Computed values

formula & space group & system & method & remark & computed band gap [eV] & experiment \\
\hline
Cu2AlBS4 & C2 & - & B3PW91 & - & 3.45 & - \\
InGaTe2 & P-3m1 & two-dimensional (2D) nanosheet, 2 layers & rVV10 & - & 0.61 & - \\
RhGaSb & F-43m & (110) surface, 8.6 Å film & EV93 & - & 0.00 & - \\
SrNi2Ge & R-3m & - & r2SCAN & - & 0.00 & - \\
Os3O6BrCl5 & Fmm2 & - & r2SCAN+D3(BJ) & - & 0.00 & - \\
HfO2 & Pbcn & (001) facet, 10.4 Å film & HSE06 & - & 5.13 & bulk HfO2 (phase not stated): band gap 5.5 eV \\
SnTe2 & P-3m1 & (0001) surface, 17.1 Å film & HISS & - & 0.00 & - \\
Pb2Sn2S3Te & P-1 & (100) facet, 6.9 Å film & HISS & doubtful: the cells may differ in a second way, such as a distortion that only some of them made, so their differences needn't come from the stated change & 0.31 & - \\
MgB4 & Pnma & (001) surface, 14.8 Å film & HSE12s & - & 0.00 & - \\
NaGaO2 & Pna2_1 & (010) facet, 3.6 Å film & HSE06 & - & 3.78 & - \\
LiNbO2 & R3m & (11-20) surface, 10.1 Å film & LDA & - & 0.21 & - \\
HgZn4Te5 & Imm2 & (100) surface, 4.3 Å film & LDA & - & 2.37 & - \\
SrAuSbTe3 & P2_1/m & (010) facet, 4.4 Å film & HSE12 & - & 1.59 & - \\
Ca2RhZn3 & P6_3/mmc & (10-10) facet, 4.6 Å film & HSE06 & - & 0.00 & - \\
In3Al2AsSb4 & I-4m2 & (100) facet, 4.5 Å film & WC & - & 0.73 & - \\
CdHgMg3Se5 & Cm & - & HSE06 & - & 1.49 & - \\
MgSnPAs & Cc & (010) facet, 8.5 Å film & r2SCAN & - & 1.28 & - \\
Sr2Li2CuAgO4 & C2 & - & DD-r2SCANH & - & 3.91 & - \\
Ti4AlSnC2 & P-6m2 & - & HSE06 & - & 0.00 & - \\
Zn2PAt & I-42d & (110) facet, 6.3 Å film & HSE12 & - & 3.23 & - \\
ZrTa2WC4 & R3m & (11-20) surface, 7.9 Å film & HSE06 & - & 0.00 & - \\
Mg6ZrSc7 & Amm2 & - & PBEsol & - & 0.00 & - \\
Ga2S5 & C2/m & - & revM06 & - & 3.61 & - \\
ScPdP & P-62m & (10-10) facet, 17.0 Å film & HISS & - & 0.00 & - \\
HgAsP & R3m & (11-20) facet, 5.1 Å film & mTASK & - & 1.31 & - \\
Ag7Al & I4/mmm & (100) surface, 4.0 Å film & HSEsol & - & 0.00 & - \\
LiRhS2 & P-3m1 & - & PBEsol & - & 0.77 & - \\
MgFe3C & Pm-3m & - & vdW-DF-C09 & - & 0.00 & - \\
Pd2Te3 & R-3c & (10-11) facet, 5.8 Å film & r2SCAN & - & 0.00 & - \\
CaInF6 & Fm-3m & (001) surface, 12.9 Å film & HSE06 & - & 0.00 & - \\
TlNi3O6 & C2/m & (010) facet, 12.7 Å film & HSE06 & - & 1.33 & - \\
ZrGe & Pnma & (110) surface, 3.4 Å film & PBEsol & - & 0.00 & bulk ZrGe (Pnma): band gap 0 eV (metallic, no gap) \\